Simulation summary

| Formula | Symmetry | Theory | Remark | Spin moment of molybdenum [Bohr magnetons] |
|---|---|---|---|---|
| cubic GaMo₄S₈ | - | PBE | - | 0.16 |
| molybdenum fluoride MoF₅ | #12 | B3LYP | it relaxed far from the starting structure | 0.48 |
| potassium red bronze (KMo₃O₉) | - | r²SCAN0 | - | 0.00 |
| δ-MoN | #186 | optB88-vdW | - | 0.00 |
| Ir3Ge7-type Mo₃Sb₇ | - | PBE | - | 0.00 |
| molybdenum germanide Mo₅Ge₃ | #193 | r2SCAN | - | 0.18 |
| beta-Mo₂N | - | PBE | - | 0.00 |
| molybdenum sulfide Mo₂S₃ | #11 | vdW-DF-cx | - | 0.00 |
| molybdenum iodide MoI₂ | #64 | B3LYP | it relaxed far from the starting structure | 0.00 |
| MoBr3 | Pmmn | revPBE+D3 | - | 1.58 |
| monoclinic MoO2 | P21/c | r²SCAN+D4 | - | 0.00 |
| MoOCl₂ | #12 | HSEsol | - | 0.59 |